Fe3MoSi2 in P4/mmm, +1.6% uniaxial deformation along [001], cell otherwise fixed by DFT-LDA => density of electronic states g(E) within roughly 0.2 eV on either side of the Fermi level 0.605 states/eV per atom, strain energy 3.857 meV/atom, uniaxial stress (tension positive) 6.893 GPa
In2NV2 in R-3m by r2SCAN+D3(BJ)-ATM => density of electronic states g(E) within roughly 0.2 eV on either side of the Fermi level 0.682 states/eV per atom
Ca2Pt2Sn in Immm by HSE12 => density of electronic states g(E) within roughly 0.2 eV on either side of the Fermi level 0.367 states/eV per atom
Rh2CuGe in Fm-3m by DFT (r2SCAN) => density of electronic states g(E) within roughly 0.2 eV on either side of the Fermi level 0.371 states/eV per atom, mean Fermi velocity ⟨vF⟩ 5.449 10⁵ m/s, intraband plasma frequency ωp (isotropic average) 5.338 eV, directionally averaged resistivity–mean free path product 12.25 10⁻¹⁶ Ω m²
Ag7In in Fm-3m by hybrid DFT (HSE06) => density of electronic states g(E) within roughly 0.2 eV on either side of the Fermi level 0.162 states/eV per atom
CaGa4YZn2 in Amm2, cell parameters taken from CaYAu2Ga4 by DFT (PBEsol) => density of electronic states g(E) within roughly 0.2 eV on either side of the Fermi level 0.351 states/eV per atom
CuPRu in F-43m, cell parameters taken from RuPdP by SOGGA => density of electronic states g(E) within roughly 0.2 eV on either side of the Fermi level 0.512 states/eV per atom, mean Fermi velocity ⟨vF⟩ 5.957 10⁵ m/s
AlBa2GaSn2Zn4 in Amm2 by BEEF-vdW (remark: doubtful) => density of electronic states g(E) within roughly 0.2 eV on either side of the Fermi level 0.401 states/eV per atom